First-principles data

[r2SCAN meta-GGA] amorphous InGaZnO4, In atom (bonded to 5 O; 3.05 Å from the defect) at interstitial H (charge +1; as a hydroxyl; nearest metals Ga at 2.5 Å, Zn at 2.5 Å, Zn at 2.7 Å, Ga at 2.8 Å and Ga at 3.0 Å) (remark: not checked against measurements; a learned potential made the glass; includes a lasting rearrangement of the glass; without the cell's charged background, about 0.2 eV higher per unit of positive charge; with the core hole its sign may differ): initial-state contribution to the In 1s binding energy shift from the average over In atoms in the defect-free film = -0.13 eV, initial-state In 1s core-level binding energy shift relative to the same atom in the defect-free structure = 0.02 eV